formula, space group, theory, result
MnNi6Mg, P-6m2, r²SCAN, D_calc 7.769 g/cm^3; nearest-neighbor distance averaged over all atoms 2.489 Å; unit cell dimension a 5.092 Å; c 4.105 Å; average Mg-site bond length (12 nearest neighbors) 2.552 Å
TiNb₅NiPt, Pmm2, r²SCAN, D_calc 9.599 g/cm^3; nearest-neighbor distance averaged over all atoms 2.599 Å; unit cell dimension a 5.094 Å; b 5.114 Å; c 5.087 Å; average Nb-site bond length (14 nearest neighbors) 2.964 Å
Ga₄Al₄N₅As₃, P3m1, r²SCAN, D_calc 4.734 g/cm^3; nearest-neighbor distance averaged over all atoms 2.125 Å; unit cell dimension a 3.148 Å; c 27.85 Å; average N-site bond length (4 nearest neighbors) 1.927 Å
CuPt₂IrAl₄, Cmmm, r²SCAN, D_calc 11.34 g/cm^3; nearest-neighbor distance averaged over all atoms 2.597 Å; unit cell dimension a 6.188 Å; b 12.05 Å; c 2.962 Å; average Ir-site bond length (8 nearest neighbors) 2.599 Å
C₁₆H₁₂Te₂, P2₁, HSE06+D3, D_calc 2.097 g/cm^3; nearest-neighbor distance averaged over all atoms 1.223 Å; unit cell dimension a 9.331 Å; b 6.465 Å; c 12.08 Å; angle between the a and c axes of the conventional cell 93.11 degrees
Co3Pt2Cu2, C2/m, GGA-PBEsol, D_calc 13.52 g/cm^3; nearest-neighbor distance averaged over all atoms 2.490 Å; unit cell dimension a 10.70 Å; b 2.650 Å; c 6.356 Å; angle between the a and c axes of the conventional cell 108.8 degrees
K2TeCl4I2, I4/m, GGA-PBEsol, D_calc 3.302 g/cm^3; nearest-neighbor distance averaged over all atoms 2.784 Å; unit cell dimension a 7.553 Å; c 10.60 Å; average K-site bond length (12 nearest neighbors) 3.808 Å
HfSn₅N₈, R-3m, r²SCAN, D_calc 7.921 g/cm^3; nearest-neighbor distance averaged over all atoms 2.117 Å; unit cell dimension a 6.419 Å; c 15.58 Å; average Hf-site bond length (6 nearest neighbors) 2.179 Å
NiCoSn₈, C222, r²SCAN, D_calc 7.792 g/cm^3; nearest-neighbor distance averaged over all atoms 2.683 Å; unit cell dimension a 6.255 Å; b 11.86 Å; c 6.135 Å; average Co-site bond length (8 nearest neighbors) 2.682 Å
Ca₂HfBiO₆, C2/m, r²SCAN, D_calc 6.771 g/cm^3; nearest-neighbor distance averaged over all atoms 2.136 Å; unit cell dimension a 9.949 Å; b 5.853 Å; c 5.762 Å; angle between the a and c axes of the conventional cell 124.5 degrees
Ca₂NbO₄, I4/mmm, r²SCAN, D_calc 4.173 g/cm^3; nearest-neighbor distance averaged over all atoms 2.060 Å; unit cell dimension a 3.976 Å; c 11.94 Å; average Ca-site bond length (9 nearest neighbors) 2.674 Å
TaNb3As2Bi2, Cm, r²SCAN, D_calc 10.58 g/cm^3; nearest-neighbor distance averaged over all atoms 2.677 Å; unit cell dimension a 12.59 Å; b 3.616 Å; c 7.373 Å; angle between the a and c axes of the conventional cell 106.1 degrees